DFT results

MACE-MPA-0 (machine-learned potential) run on Mg3Cu2In (P4/mmm) finished: G_Hill = 23.20 GPa, Hill-averaged Young's modulus = 60.14 GPa, C11 = 77.00 GPa, C12 = 38.72 GPa, C13 = 38.90 GPa, C33 = 58.87 GPa
SevenNet-l3i5 (machine-learned potential) run on CdSn₄Se₅ (I4/m, tetragonal) finished: G_Hill = 20.68 GPa, Hill-averaged Young's modulus = 54.34 GPa, ν (Hill average) = 0.314, polycrystalline longitudinal elastic wave velocity v_l = 3.547 km/s, polycrystalline transverse sound velocity = 1.848 km/s, Debye temperature (elastic) = 205.4 K
PBEsol run on Sr₂Si₃Al (P6̄m2, hexagonal) finished: G_Hill = 35.23 GPa, Hill-averaged Young's modulus = 86.93 GPa, C11 = 112.5 GPa, C12 = 56.33 GPa, C13 = 23.95 GPa, C33 = 76.74 GPa
MACE-MPA-0 (machine-learned potential) run on LaYInGa (P4mm, tetragonal) finished: G_Hill = 19.13 GPa, Hill-averaged Young's modulus = 51.33 GPa, C11 = 65.94 GPa, C12 = 45.01 GPa, C13 = 50.08 GPa, C33 = 65.12 GPa